First-principles data

crystal; case; theory; remark; ¹⁷O quadrupolar coupling constant C_Q [MHz]
amorphous InGaZnO₄ (a-InGaZnO₄); "O atom (bonded to 1 In and 2 Ga; 2.78 Å from the defect) at an O vacancy holding one H (charge +1; as H on metal; the missing O was bonded to 2 Ga and 1 Zn; nearest metals Ga at 1.8 Å, Zn at 1.8 Å, Ga at 2.9 Å, Zn at 3.8 Å and Ga at 3.9 Å)"; HSE06 on r2SCAN geometries; "such values missed their lab check; a learned potential made the glass"; 6.70